Computed values

Within MACE-MPA-0 (machine-learned potential), Mg<sub>2</sub>Pb<sub>3</sub>S<sub>3</sub>Se<sub>2</sub> (R-3m) (+2% biaxial strain in the (10-10) plane) (remark: without LO-TO splitting) is found to have a top zone-centre optical mode of 282 cm-1.
CaLa<sub>2</sub>TiO<sub>6</sub> (R3) was studied in DFT-PBEsol (remark: without LO-TO splitting), where its top zone-centre optical mode equals 675 cm-1.